crystal & symmetry & case & theory & remark & result \\
\hline
bimolecular gas-phase exchange TiF$_{4}$ + SiH$_{2}$Cl$_{2}$ → TiClF$_{3}$ + SiH$_{2}$ClF & - & - & PW6B95-D3(BJ)//ωB97X-D3(BJ) & not checked against measurements & activation enthalpy at 298 K (from separated reactants, singlet path) 56.8 kJ/mol \\
Pca2_1 HfO$_{2}$:Sn with 3.12% Sn on the cation sublattice and 3.12% uncompensated O vacancies on the O sublattice & - & cell relaxed to zero stress, single Hf$_{31}$SnO$_{62}$ SQS, all units switched together via the tetragonal structure & r2SCAN+rVV10 & - & mean travel of the anions relative to the cations 0.510 Å; effective charge of an anion over its travel -2.10 e \\
gas-phase reaction Ir(EtCp)(CO)2 → Ir(CO)2 + EtCp & - & - & optB88-vdW//PBE0-D3(BJ) & not checked against measurements; spin-orbit coupling is treated only roughly & reaction enthalpy at 298 K 362.9 kJ/mol \\
TaC & Fm-3m & (100) surface, 15.6 Å slab, relaxed in the 1×1 cell, cut between atomic planes 2.23 Å apart, with Ta and C outermost on both sides, for the Ta atom 0.19 Å below the outermost atom & r2SCAN & - & outward displacement from the bulk site -0.15 Å; lateral displacement from the bulk site 0.00 Å; Bader charge 1.94 e; shortest Ta-C distance 2.05 Å \\
indium zinc oxide (amorphous, 1 In per 1 Zn) & - & O atom (bonded to 2 In and 1 Zn; 2.39 Å from the defect) at interstitial H (charge -1; as a hydroxyl; nearest metals Zn at 2.4 Å, Zn at 2.6 Å, Zn at 2.7 Å, Zn at 2.7 Å and Zn at 2.9 Å) & r2SCAN & not checked against measurements; a learned potential made the glass; it may ionize in a larger cell; metals trap two of the electrons, and in HSE06 such forms are almost never as stable as charge +1; includes a lasting rearrangement of the glass; without the cell's charged background, about 0.2 eV higher per unit of positive charge; with the core hole its sign may differ & initial-state O 1s binding-energy shift (relative to its element's mean in the defect-free film) -0.34 eV; initial-state O 1s binding-energy shift (relative to the same atom without the defect) 0.36 eV \\
bare Cu(111) surface & - & reaction Ru(tmm)(CO)3 → Ru(tmm)(CO)2* + CO* (Ru(tmm)(CO)3 = tricarbonyl(trimethylenemethane)ruthenium) at a full inhibitor layer of acetylacetone (enol) (bound by Hacac → C5H7O2* + ½ H2; 2.7 per nm²), less one molecule per cell,, supercell area of 1.48 nm² & r2SCAN+rVV10 & an unconfirmed saddle; the inhibitors move aside, over an unknown barrier & Bader charge of the reacting Ru atom at the transition state 0.61 e; Bader charge of the reacting C atom at the transition state 0.73 e \\
native oxide of molybdenum, modeled as amorphous MoO$_{3}$ with 4.1 OH per nm² & - & bis(ethylcyclopentadienyl)ruthenium adsorbed, supercell area of 1.46 nm² & transition-state theory on HSE06-D3(BJ)//r2SCAN+rVV10 & not checked against measurements; an electron probably moves on adsorption; its electronic state is in doubt; one patch of a glass that a learned potential made; the adsorbed molecule is an ion & Arrhenius activation energy of molecular desorption (250 °C) 1.49 eV; log10 of the rate constant of molecular desorption in s⁻¹ (150 °C) -1.1; log10 of the rate constant of molecular desorption in s⁻¹ (250 °C) 2.4; log10 of the rate constant of molecular desorption in s⁻¹ (350 °C) 4.6; log10 of the rate constant of molecular desorption in s⁻¹ (450 °C) 6.3 \\
RuF5* + AlH3* → AlH3F* + RuF4* on Ru(0001) & - & - & r2SCAN+rVV10//rev-vdW-DF2 & this method puts whole depositions too far uphill & reaction energy (each species adsorbed separately) -2.34 eV \\
the gas-phase reaction Ge(MeCp)2 → Ge(MeCp) + MeCp & - & - & a collision-limit estimate on ωB97M(2)//PBE0-D3(BJ) & not checked against measurements & log10 of an upper bound on the high-pressure rate constant in s⁻¹ (200 °C) -10.2; log10 of an upper bound on the high-pressure rate constant in s⁻¹ (300 °C) -4.9; log10 of an upper bound on the high-pressure rate constant in s⁻¹ (400 °C) -1.1 \\
monoclinic InGaZnO$_{4}$ (IGZO) & P2/m & substitutional vanadium on the gallium site, cation-ordered structure, total magnetic moment 0 μB for q = +2 and 1 μB for q = +1 & HSE06 + one-dimensional multiphonon theory & depends on where the coupling is taken; such values missed their lab check badly, and real capture can be far faster & direct multiphonon capture cross-section at 300 K (hole capture at charge +1) 3.2e-21 cm²; direct multiphonon capture cross-section at 150 K (hole capture at charge +1) 2.4e-22 cm²; direct multiphonon capture cross-section at 450 K (hole capture at charge +1) 1.1e-20 cm²; direct multiphonon capture coefficient at 300 K (hole capture at charge +1) 2.6e-14 cm³/s; activation energy of the capture cross-section near 300 K (hole capture at charge +1) 0.09 eV \\
cyclo[CH(SiI3)CHCHCHCH] adsorbed on Si-terminated Mo3Si(110) & - & - & detailed balance with unit sticking on rev-vdW-DF2 & this method missed its lab check on binding energies & log10 of the desorption rate constant in s⁻¹ (200 °C) -6.0; log10 of the desorption rate constant in s⁻¹ (300 °C) -1.8; log10 of the desorption rate constant in s⁻¹ (400 °C) 1.1 \\
aqueous acid attack by H$_{3}$O⁺ on cluster-modeled GaP (Ga(OH)$_{2}$(H$_{2}$O)-PH$_{2}$) with hydrolytic Ga-P bond rupture & - & no further explicit waters, etchant at 1 mol/L, hydrolysis & ωB97M-V/SMD//B3LYP-D4 & this method missed its lab check; the change with temperature is unreliable; the metal has fewer neighbors than in many solids, so may react far more easily than its film; the metal may hold too few waters; with so few waters the separated reactants lie too high, so the etchant seems too reactive; ωB97M-V's barriers on metals are below measured ones & Gibbs energy barrier at 80 °C (largest rise from the reactants or any minimum reached first) 85.3 kJ/mol; log10 of the Eyring rate per bond in s⁻¹ (80 °C, 1 mol/L of etchant) 0.2; Gibbs energy barrier at 160 °C (largest rise from the reactants or any minimum reached first) 86.5 kJ/mol; log10 of the Eyring rate per bond in s⁻¹ (160 °C, 1 mol/L of etchant) 2.5 \\
ZnO (zinc oxide) & - & nitrogen–vacancy defect pair ($\mathrm{N_{O}}$–$\mathrm{V_{O}}$), charge +2, spin 1/2, about Cs symmetry, nucleus: Zn with 1 N at 1.94 Å and 3 O at 1.98 Å, 1.94 Å from the atom with the most spin & r2SCAN on HSE06 geometries & - & quadrupole coupling eQVzz/h of ⁶⁷Zn -13.5 MHz; net spin on the atom (in its Voronoi cell) 0.016 electrons \\
Mo on the Si sublattice at the (011) twin in C54 TiSi$_{2}$ & - & 3.53 solute atoms per nm², with a the shortest axis and c the longest & PBEsol + Landauer transport & the same calculation in r2SCAN missed its lab check on pure metals' clean boundaries; may not be converged & specific resistance added to the clean boundary's 0.885 fΩ m²; specific resistance 1.67 fΩ m²; mean electron reflection probability 50.5 %; Landauer conductance per area 0.3025 ×10¹⁵ S/m² \\
B-niobium pentoxide & - & ruthenium in an interstitial position, μ$_{i}$ = μ$_{i}$(pure element) for every species & rev-vdW-DF2 with HSE06 band edges & a lower state may be missing; not checked against measurements & formation energy with Fermi level in mid gap -0.59 eV; most stable charge with Fermi level in mid gap 2 e \\
the intrinsic stacking fault on (111) in a random fcc Ag0.5Au0.5 alloy & - & without segregation & RPBE on r2SCAN geometries & the same calculation in r2SCAN missed its lab check & fault energy 21.7 mJ/m² \\
a bilayer of H-WSTe (S-W-Te from the bottom) on MoSe2 in AbA AcA stacking & - & sites lettered from the bottom, anions in capitals, strained to a common lattice & optB86b-vdW & not checked against measurements; sensitive to the choice of valence shells & energy relative to AbA BaB stacking 72.29 meV per unit cell; interlayer spacing between the facing atomic planes 3.664 Å \\
tetragonal As1 La1 Ni1 O1 & P4/nmm & structure optimized with r2SCAN & r2SCAN with spin–orbit coupling & - & ballistic conductance per area (across the (001) plane) 0.0352 ×10¹⁵ S/m²; ballistic conductance per area (across the (100) plane) 0.564 ×10¹⁵ S/m²; ballistic conductance per area (across the (110) plane) 0.535 ×10¹⁵ S/m²; ballistic conductance per area (across the (101) plane) 0.506 ×10¹⁵ S/m²; ballistic conductance per area (across the (111) plane) 0.505 ×10¹⁵ S/m² \\
interstitial-type H defect near the boundary of non-crystalline HfO$_{2}$ on non-crystalline In$_{2}$O$_{3}$ & - & 5.4 Å inside a-HfO$_{2}$ from interface 2, coordinated by 1 O (q = +1) or 2 Hf (q = -1) & HSE06 & one site in one model; one charge is only metastable; this method missed its lab check & transition level above valence band of amorphous HfO2 (+1/-1) 3.48 eV; transition level below conduction band of amorphous HfO2 (+1/-1) 2.07 eV \\
V_O in amorphous In-Ga-O (In:Ga = 1:1 at. ratio) & - & 180-atom model no. 7 & HISS + transition-state theory with r2SCAN prefactors & a learned potential made the glass; not checked against measurements; corrected for the glass's own relaxation & activation energy of the defect's diffusivity (charge +2, 100 to 400 °C) 1.51 eV; log10 of the diffusivity's Arrhenius prefactor in cm²/s (charge +2, 100 to 400 °C) -3.0 \\
(110)-oriented SrTiO$_{3}$/CaZrO$_{3}$ perovskite superlattice & - & 1 and 1 cation planes in turn, stress-free, space group Ccc2, pseudocubic axes a ≤ b & PBEsol & not checked against measurements; omits the quantum motion that keeps real SrTiO3 non-polar & mean polar displacement of Ti along a 0.000 Å; mean polar displacement of Ti along b 0.000 Å; mean polar displacement of Ti along c 0.236 Å \\
gaseous Hf2(C6H18N4Si)2(NMe2)4 in the saturated vapor over solid Hf2(C6H18N4Si)2(NMe2)4 (C6H18N4Si has SMILES CN(C)[Si]([N-2])(N(C)C)N(C)C) & - & molecular crystal in the P21/c structure, primitive cell of 2 formula units & rev-vdW-DF2 & this method missed its lab check on differences between like compounds; melting and decomposition are ignored; this method overstates metal-organics' vapor pressures, on average over tenfold; this functional's sublimation energies depend on the pseudopotentials & mole fraction (at the temperature where the vapor pressure is 1 Torr) 1 \\
gas-phase reaction SnCl3(StBu) → SnCl3(SH) + Me2C=CH2 & - & - & ωB97M(2)//PBE0-D3(BJ) & not checked against measurements & activation enthalpy at 298 K (one step) 185.0 kJ/mol \\
monoclinic zirconia & P2$_{1}$/c & carbon–hydrogen defect pair ($\mathrm{C_{O}}$–$\mathrm{H_{i}}$), charge +1, on the O site with 3 Zr at 2.05 to 2.16 Å, atom: Zr with 6 O at 2.08 to 2.23 Å and 1 C at 2.20 Å, 2.2 Å from the defect & r2SCAN ΔSCF & such values missed their lab check, which had only other elements & core-level Zr 3d binding-energy shift (relative to the perfect crystal) -0.62 eV; initial-state part of the Zr 3d shift (relative to the perfect crystal) -0.35 eV; final-state (screening) part of the Zr 3d shift (relative to the perfect crystal) -0.27 eV \\